Calculated properties

We ran r2SCAN+rVV10 on a 4-atom Pd cluster on hydroxylated monoclinic HfO2(-111), with 2.3 terminal OH and 2.3 bridging OH per nm² (lowest flat-lying form) and found that its minimum Pd–Pd distance within the cluster is 2.56 angstrom, its nearest-neighbour distance to surface O is 2.14 angstrom, its Bader charge transfer from the cluster to the support (positive when the cluster loses electrons) is 0.04 e, its cluster net spin magnetic moment from Hirshfeld analysis is 0.1 μ_B and its adhesion energy from a single-point free-cluster reference at the supported geometry (positive if bound) is 4.21 eV.
When a defect pair of hafnium replacing silicon and hafnium replacing silicon in quartz (SiO₂) (P3₂21) (charge -1, spin 1/2, about C1 symmetry, nucleus: O with 2 Hf at 1.93 to 1.97 Å, 1.97 Å from the atom with the most spin) is calculated with DD-PBE0 on HSE06 geometries (remark: the sign means little, as η is near 1), the C_Q(¹⁷O) is 1.25 MHz.